Computed values

gaseous [Ga(OtBu)3]2 by PBE0-D3(BJ) → d<sub>min</sub>(Ga-O), central atom to ligand 1.785 Å, max. Ga-O bond length (central atom to ligand) 1.926 Å, intrinsic atomic orbital charge on the central Ga 1.13 e, Bader partial charge on the Ga centre 1.96 e, internuclear distance between the central atoms 2.932 Å
gaseous Ga(OAc)2⁻, singlet, rearranged, anion of: bis(acetato)gallium by ωB97X-D3(BJ) → smallest Ga–O separation 1.982 Å